Simulation summary

According to DFT-LDA, La2Zn2Cu (C2/m) has an atomic volume of 22 Å^3/atom.

According to hybrid DFT (HSE06), SrMg2V2O8 (R3m) has a heat of formation of -2.6 eV/atom.

According to hybrid DFT (HSE06), BaCaBi (P4/nmm) has a theoretical band gap E_g of 0.0 eV.

According to PET-OMat-S (machine-learned potential), Ti3Cr2C2N3 (I4mm) (remark: without LO-TO splitting) has a maximum zone-center phonon frequency (no LO-TO splitting) of 641 1/cm.

According to PET-OMat-S (machine-learned potential), γ′-Ni3Al (uniaxial strain ε = -0.8% along [111]) has an atomic volume of 11 Å^3/atom.

According to DFT (r2SCAN), Ti2CoN2 (I4/mmm) has an average DOS within approximately ±0.2 eV of the Fermi level of 0.266 states/eV per atom and a spin polarization ratio near the Fermi energy of 67.54 %.

At the evGW@r2SCAN level, PbSnSe2 (P21/m) (at the lattice parameters of PbSnS2) (remark: doubtful: the gap is so narrow that the bands may be crossed or inverted) shows a theoretical band gap E_g of 0.1 eV.

According to hybrid DFT (HSE06), Sr2CrNbO6 (Fm-3m) (FM) has a maximum local spin moment of 2.796 μB.